Within DD-RSH-CAM, a Fe_i center in orthorhombic GeAsSe [Pnna] (remark: the guest may have taken a host atom's site; this charge state isn't settled) is found to have a shortest Fe–Ge bond length, q = -2 of 2.52 Å.